* near-interfacial O vacancy in the Al2O3/InP(001) heterostructure (In-terminated substrate), 0.1 Å into the amorphous Al2O3 from interface 1, the upper cation-terminated (001) face of InP against Al2O3: DFT-HSE06 (remark: one site in one model; a metastable level; includes a wider rearrangement of the stack; a lower structure may be missing; this method missed its lab check) defect transition level (+2/+1) above E_V of InP 0.57 eV
* near-interfacial O vacancy in the HfO2/InP(001) heterostructure (In-terminated substrate), 1.2 Å into the amorphous HfO2 from interface 1, the upper cation-terminated (001) face of InP against HfO2, at a site bonded to 2 Hf + 1 In: HISS (remark: one site in one model; a metastable level in HSE06; the same calculation in HSE06 missed its lab check) defect transition level (+1/0) above E_V of InP 1.27 eV